DFT results

- CoZrO₃ (R3c, No. 161), fixed MnZrO₃ cell: PBE (remark: doubtful) average nearest-neighbor distance 2.082 Å, avg. NN distance at the Co site (6 neighbors) 2.198 Å